{"formula": "4H-SiC", "sg": "P63mc, No. 186", "case": "P-O pair (P(Si)–O(i)), 4H polytype, charge 0, spin 1/2, on the hexagonal site of Si, about Cs symmetry, nucleus: C with 1 P at 1.83 Å and 3 Si at 1.84 to 1.90 Å, 1.83 Å from the atom with the most spin", "xc": "DD-PBE0 on HSE06 geometries", "remark": "this charge is never the stable one", "isotropic ¹³C hyperfine coupling a [MHz]": 61.9, "axial ¹³C hyperfine coupling b (A∥ = a + 2b) [MHz]": 5.74, "net spin on the atom (in its Voronoi cell) [electrons]": 0.070}
{"formula": "cubic diamond (C)", "case": "substitutional Mg (Mg(C)), charge 0, spin 1, about C3v symmetry, nucleus: C with 3 C at 1.49 Å and 1 Mg at 1.83 Å, 3.02 Å from the atom with the most spin", "xc": "DD-PBE0 on HSE06 geometries", "isotropic ¹³C hyperfine coupling a [MHz]": -3.01, "axial ¹³C hyperfine coupling b (A∥ = a + 2b) [MHz]": 0.02, "net spin on the atom (in its Voronoi cell) [electrons]": 0.000}